formula	system	functional	isotropic ¹³C hyperfine coupling constant [MHz]	dipolar part of the ¹³C hyperfine interaction, (A∥ − A_iso)/2 [MHz]	spin density integrated over the atom's Voronoi cell [electrons]
4H-SiC	F–P defect pair (F_C–P_Si), 4H polytype, charge +1, spin 1/2, on the hexagonal site of Si and the quasi-cubic site of C, about C1 symmetry, nucleus: C with 1 P at 1.87 Å and 3 Si at 1.88 to 1.91 Å, 4.88 Å from the atom with the most spin	PBEsol on HSE06 geometries	34.8	2.46	0.032